cubic K₂ScGaF₆ in Fm-3m, No. 225 by r²SCAN shifted to the HSE06 gap -> RI (long-wavelength limit) 1.57, ε∞ 2.45, refractive index at 589 nm 1.59, Abbe number 29, absorption threshold for vertical transitions at α = 1 μm⁻¹ 5.09 eV, calculated excess of the optical onset over the energy gap 0.00 eV
monoclinic OsPS in P2₁/c, No. 14 by r²SCAN shifted to the HSE06 gap -> RI (long-wavelength limit) 3.68, ε∞ 13.6, refractive index at 589 nm 4.58, long-wavelength refractive-index anisotropy 0.097, birefringence at 589 nm 0.949, absorption threshold for vertical transitions at α = 1 μm⁻¹ 2.05 eV